compound; case; method; remark; result
amorphous ternary oxide containing indium and gallium in a mole ratio of 1 to 1; "In atom (bonded to 5 O; 2.80 Å from the defect) at interstitial H (charge +1; as a hydroxyl; nearest metals Ga at 2.4 Å, Ga at 2.4 Å, In at 2.8 Å, In at 2.9 Å and Ga at 3.0 Å)"; LAK on r²SCAN geometries; "such values missed their lab check, which had only other elements; a learned potential made the glass; includes a lasting rearrangement of the glass"; C_Q (e²qQ/h) of ¹¹⁵In 126 MHz
amorphous 3:2:1 indium-gallium-zinc oxide; "In atom (bonded to 5 O; 3.64 Å from the defect) at an O vacancy (charge +2; the missing O was bonded to 1 In, 1 Ga and 1 Zn; nearest metals Ga at 2.1 Å, Zn at 2.1 Å, In at 2.2 Å, Ga at 3.1 Å and Ga at 3.3 Å)"; HSE06 on r²SCAN geometries; "such values missed their lab check, which had only other elements; a learned potential made the glass"; C_Q (e²qQ/h) of ¹¹⁵In -227 MHz
amorphous 1:2:1 indium-gallium-zinc oxide; "In atom (bonded to 5 O; 3.77 Å from the defect) at an O vacancy with one H 3.9 Å away (charge -1; as H on metal; the missing O was bonded to 1 In, 2 Ga and 1 Zn; the metals nearest to the vacant site are Ga at 1.8 Å, In at 2.0 Å, In at 2.2 Å, Zn at 2.5 Å and In at 3.2 Å)"; r²SCAN; "such values missed their lab check, which had only other elements; a learned potential made the glass; the structure isn't a minimum in HSE06; metals trap two of the electrons, and in HSE06 such forms are almost never as stable as charge +1"; "C_Q (e²qQ/h) of ¹¹⁵In -254 MHz; asymmetry parameter of the nuclear quadrupole interaction 0.43"
amorphous 2:3:1 indium-gallium-zinc oxide; "In atom (bonded to 5 O; 3.50 Å from the defect) at interstitial H (charge -1; as H on metal; nearest metals Ga at 1.9 Å, In at 1.9 Å, Ga at 3.0 Å, Ga at 3.2 Å and Ga at 3.3 Å)"; HSE06 on r²SCAN geometries; "such values missed their lab check, which had only other elements; a learned potential made the glass; usually not the lowest form at this charge"; C_Q (e²qQ/h) of ¹¹⁵In -71 MHz
amorphous ternary oxide containing indium and zinc in a mole ratio of 2 to 1; "In atom (bonded to 5 O; 3.64 Å from the defect) at an O vacancy with one H 4.4 Å away (charge -1; as H on metal; the missing O was bonded to 2 In and 2 Zn; the metals nearest to the vacant site are In at 1.8 Å, In at 2.0 Å, Zn at 2.2 Å, Zn at 3.2 Å and In at 3.5 Å)"; r²SCAN; "such values missed their lab check, which had only other elements; a learned potential made the glass; the structure isn't a minimum in HSE06; it may ionize in a larger cell; metals trap two of the electrons, and in HSE06 such forms are almost never as stable as charge +1"; "C_Q (e²qQ/h) of ¹¹⁵In -249 MHz; asymmetry parameter of the nuclear quadrupole interaction 0.84"
amorphous ternary oxide containing indium and zinc in a mole ratio of 1 to 2; In atom (bonded to 6 O at 2.16 to 2.51 Å), defect-free, quenched sample 3; r²SCAN; "such values missed their lab check, which had only other elements; a learned potential made the glass"; "C_Q (e²qQ/h) of ¹¹⁵In 168 MHz; asymmetry parameter of the nuclear quadrupole interaction 0.29"
amorphous In-Zn oxide (In:Zn = 5:1); "In atom (bonded to 6 O; 3.89 Å from the defect) at an O vacancy holding one H (charge -1; as H on metal; the missing O was bonded to 3 In; nearest metals In at 1.8 Å, In at 2.1 Å, In at 2.4 Å, In at 3.4 Å and In at 3.6 Å)"; LAK on r²SCAN geometries; "such values missed their lab check, which had only other elements; a learned potential made the glass; it may ionize in a larger cell; metals trap two of the electrons, and in HSE06 such forms are almost never as stable as charge +1; the sign means little, as η is near 1"; C_Q (e²qQ/h) of ¹¹⁵In 136 MHz
amorphous 2:1:2 indium-gallium-zinc oxide; "In atom (bonded to 6 O; 3.58 Å from the defect) at interstitial H (charge -1; as H on metal; nearest metals Zn at 1.7 Å, Ga at 2.0 Å, Zn at 2.0 Å, Ga at 3.1 Å and Zn at 3.2 Å)"; r²SCAN; "such values missed their lab check, which had only other elements; a learned potential made the glass; usually not the lowest form at this charge"; "C_Q (e²qQ/h) of ¹¹⁵In -272 MHz; asymmetry parameter of the nuclear quadrupole interaction 0.56"